Calculated properties

IrO6Os2 [#136] was studied in DFT-PBEsol, where its B_0 equals 305 GPa.
TiCF7 [P21] was studied in r2SCAN+U+rVV10, where its total magnetic moment per atom equals 0.0 μB/atom.
BiGaZr5 [#194] was studied in DFT-r2SCAN, where its calculated E_g equals 0.0 eV.
Within r2SCAN+rVV10, NbRuSe4 [#10] is found to have a formation energy of -0.6 eV per atom.
Within r2SCAN+rVV10, CaMg4Te5 [C2/m] is found to have a modulus of rigidity of 32 GPa and a Young's modulus of 78 GPa.
Within DFT-HSE06, AuBa2Bi [#225] is found to have a calculated minimum direct energy gap of 1.16 eV and a calculated E_gap with SO coupling of 0.56 eV.
Within r2SCAN+rVV10, MnNH·NH3 [#14] is found to have a calculated E_g of 1.5 eV.
Fe2Ge2Y [#139] was studied in DFT-r2SCAN, where its total magnetic moment per atom equals 1.1 μB/atom.
Within DFT-r2SCAN, Hf2CuSi3 [Pnma] is found to have a cell volume per atom of 16 Å^3/atom.
Within DFT-r2SCAN, ZrTa2Ge3 [P21/c] is found to have a density of 10.58 g/cm3, a formation energy with respect to competing phases of 83 meV atom⁻¹ and a crystal binding energy relative to isolated atoms of 6.02 eV per atom.
Within DFT-r2SCAN, GdH6RbRu [#216] is found to have a total magnetic moment per atom of 0.8 μB/atom.
rutile-type zirconia was studied in r2SCAN+rVV10, where its modulus of rigidity equals 99 GPa and its Young's modulus equals 257 GPa. As measured, ZrO2 (monoclinic, P21/c) has a shear modulus of 96.5 GPa. As measured, ZrO2 (phase not stated) has a Young's modulus of 210 GPa (ceramic).
SrInSi [Pnma] (no spin) was studied in DFT-r2SCAN, where its formation energy equals -0.5 eV per atom.
A (211)-oriented surface of tetragonal diiron boride was studied in DFT-r2SCAN, where its surface formation energy equals 2.6 J/m².
KMo3O8 [#15] was studied in r2SCAN+U, where its calculated E_g equals 2.4 eV.
CoLiMg2Mn2O8 [#96] was studied in r2SCAN+U, where its total magnetic moment per atom equals 0.4 μB/atom.
Within DFT-r2SCAN, GaGe3N5 [#12] is found to have a formation energy of -0.2 eV per atom.
GaInO6V2 [#12] was studied in r2SCAN+U, where its largest atomic magnetic moment equals 1.53 μB, its J_s equals 0.00 T and its energy advantage of parallel spin alignment over the best alternative arrangement equals -27 meV per magnetic atom.
Within r2SCAN+U, B2CdCu2O6 [#121] is found to have a calculated minimum direct energy gap of 2.12 eV.
Within DFT-r2SCAN, InMo2N5Th [#146] is found to have a formation energy of -0.7 eV per atom.
Within r2SCAN+DMFT at 600 K with a fixed double counting, Ti4MnGa3 [P4/mmm] (double counting: fixed, bands: r2scan, kelvin: 600) is found to have a share of the density of states projected onto magnetic ions at the poorer gap edge in dynamical mean-field theory (0 if there is no gap or a wide band sets it) of 0.00 %.
Ba2Zn4Mn2As2Te5 [I-4m2] was studied in DFT-HSE06, where its total magnetic moment per atom equals 0.0 μB/atom.
BaSb12V4 [#204] (j: 0.45, double counting: fixed, kelvin: 600) was studied in PBEsol+DMFT at 600 K with J = 0.45 eV and a fixed double counting, where its share of the density of states projected onto magnetic ions at the poorer gap edge in dynamical mean-field theory (0 if there is no gap or a wide band sets it) equals 0.00 %.
As4Br2O12Sr3 [#147] was studied in r2SCAN+rVV10, where its formation energy equals -2.0 eV per atom.